Calculated properties

transition-state theory on r²SCAN+rVV10 gives the reaction [C2H5O]* + Hf(NMe2)4 → NMe2* + [C2H5O]Hf(NMe2)3 (Hf(NMe2)4 = tetrakis(dimethylamido)hafnium) at a full inhibitor layer of ethanol (bound by EtOH → C2H5O* + ½ H2; 6.7 per nm²), less one molecule per cell, on bare TiN(100) slab (in-plane cell area 1.78 nm², pressure of the gas 10 Pa) (remark: not checked against measurements; other bonds change too; with estimated vibrations) a log10 of the net rate per site in s⁻¹, ignoring competing reactions (150 °C) of -25.7, a log10 of the net rate per site in s⁻¹, ignoring competing reactions (250 °C) of -22.2 and a log10 of the net rate per site in s⁻¹, ignoring competing reactions (350 °C) of -19.8.
transition-state theory on HSE06-D3(BJ)//r²SCAN+rVV10 gives the reaction O-H* + Ru(PhEt)(Et-chd) → O-Ru(PhEt)(Et-chd·H)* (Ru(PhEt)(Et-chd) = (1-ethyl-1,4-cyclohexadiene)(ethylbenzene)ruthenium) at a full inhibitor layer of acetic acid (bound by AcOH + OH* → C2H3O2* + H2O; 0.7 per nm²) on methylated amorphous SiO2 (a model of SiOCH), with 2.8 Si-CH3 and 1.4 OH per nm² (1.45 nm² cell, gas at 10 Pa) (remark: not checked against measurements; crowded by its periodic images; one patch of a glass that a learned potential made; the product can fall back, so it assumes a further step that takes 1 s; the slab may have a lower form; with estimated vibrations) a log10 of the net rate per site in s⁻¹, ignoring competing reactions (150 °C) of -20.6, a log10 of the net rate per site in s⁻¹, ignoring competing reactions (250 °C) of -19.8 and a log10 of the net rate per site in s⁻¹, ignoring competing reactions (350 °C) of -19.2.
transition-state theory on optB88-vdW//r²SCAN+rVV10 gives the reaction Hf(NMe2)4 → Hf(NMe2)3* + NMe2* (Hf(NMe2)4 = tetrakis(dimethylamido)hafnium) at a full inhibitor layer of acetic acid (bound by AcOH → C2H3O2* + ½ H2; 7.6 per nm²), less one molecule per cell, on bare ruthenium(0001) (in-plane cell area 1.57 nm², pressure of the gas 10 Pa) (remark: not checked against measurements; a surface atom is drawn up, over an unknown barrier; from a constrained structure, not a true saddle; the final products' energy is unknown; with estimated vibrations) a log10 of the net rate per site in s⁻¹, ignoring competing reactions (150 °C) of -56.1, a log10 of the net rate per site in s⁻¹, ignoring competing reactions (250 °C) of -46.6 and a log10 of the net rate per site in s⁻¹, ignoring competing reactions (350 °C) of -40.2.
transition-state theory on r²SCAN+rVV10 gives the reaction WCl5 → WCl4* + Cl* at a full inhibitor layer of (dimethylamino)trimethylsilane (bound by SiMe3(NMe2) → SiC5H14N* + ½ H2; 2.0 per nm²), less one molecule per cell, on bare W(110) (1.48 nm² cell, gas at 10 Pa) (remark: not checked against measurements; from a constrained structure, not a true saddle; other bonds change too; the product can fall back, so it assumes a further step that takes 1 s; with estimated vibrations) a log10 of the net rate per site in s⁻¹, ignoring competing reactions (250 °C) of 4.0, a log10 of the net rate per site in s⁻¹, ignoring competing reactions (400 °C) of 3.6 and a log10 of the net rate per site in s⁻¹, ignoring competing reactions (550 °C) of 3.1.